First-principles data

compound & system & functional & remark & isotropic ⁶⁷Zn hyperfine coupling [MHz] & principal ⁶⁷Zn hyperfine value (smallest in size) [MHz] & principal ⁶⁷Zn hyperfine value (middle in size) [MHz] & principal ⁶⁷Zn hyperfine value (largest in size) [MHz] \\
\hline
amorphous gallium zinc oxide with an atomic Ga:Zn ratio of 1:2 & Zn atom (neighbours O at 2.01, 2.01 and 2.13 Å; nearest metal Ga at 2.68 Å; 3.33 Å from the defect) at an O vacancy holding one H (charge 0; as H on metal; the missing O was bonded to 2 Ga and 2 Zn; nearest metals Ga at 1.8 Å, Zn at 2.6 Å, Zn at 2.8 Å, Zn at 3.3 Å and Ga at 3.4 Å) & DFT (r2SCAN) & not checked against measurements; a learned potential made the glass; the isotropic part lacks core polarization; this form is never the stable one in HSE06 & 254 & 242 & 246 & 274 \\